First-principles data

(0001) calcite CaCO3 surface (space group R-3c), terminated by half a plane of Ca, with CO3 beneath, from the bulk band edges
functional: HSE06
ionization energy: 6.7 eV

Ru0.5Co0.5 (space group P63/mmc), substitutionally disordered alloy
functional: r2SCAN
mean sizes of spin moments in atomic spheres (Co): 1.80 μB
mean sizes of spin moments in atomic spheres (Ru): 0.13 μB

ZrRhSb (space group F-43m), substitutional selenium impurity at the antimony site
functional: DD-RSH-CAM
remark: further charges may be stable
transition level above valence band (+1/0): 1.33 eV
transition level below conduction band (+1/0): 0.05 eV

TlAlGeS3 (space group P21/m), substitutional fluorine impurity at the sulfur site, 2e (0.59, 0.25, 0.91), under optimal growth conditions for forming this defect
functional: r2SCAN with HSE06 band edges
formation energy with Fermi level at valence band top (charge +1): 0.86 eV
formation energy with Fermi level at valence band top (charge 0): 1.84 eV

Ni5Ge3 (space group C2/c), (101) surface, ending in NiGe over Ni3Ge
functional: r2SCAN
outer atoms move out from slab middle (Ni): -0.25 Å
outer atoms move out from slab middle (Ge): 0.03 Å

C14H9Cu2N5S2 (space group P21)
functional: r2SCAN+rVV10
layer electron affinity: 2.05 eV
layer thickness between outermost nuclei: 12.39 Å
layer spacing in the crystal: 8.45 Å
shortest contact between layers: 2.40 Å

(110) CdIn2GeAs4 surface (space group I-42m), CdGeAs2-terminated, with As beneath, from the bulk band edges
functional: r2SCAN+rVV10
electron affinity: 5.0 eV

(10-10) 4H-Ge surface (space group P63/mmc), Ge-terminated, with 2 Ge beneath, from the bulk band edges
functional: r2SCAN
electron affinity: 4.3 eV
expt.: Ge (cubic, Fd-3m): electron affinity = 4.13 eV

Ba2MnTeO6 (space group Fm-3m)
functional: r2SCAN+U
energy of formation: -2.4 eV/atom

La6BiO12 (space group R-3), Bi/La site exchange, charge: 0
functional: r2SCAN
energy to exchange two nearby atoms: 1.40 eV

(001) In4GeS3 surface (space group I4/mmm), In2S2-terminated, with In2GeS beneath
functional: r2SCAN
work function: 4.2 eV

(101) Na5Al3F14 surface (space group P4/mnc), F-terminated, with F and F beneath, from the bulk band edges
functional: HSE06
ionization energy: 10.5 eV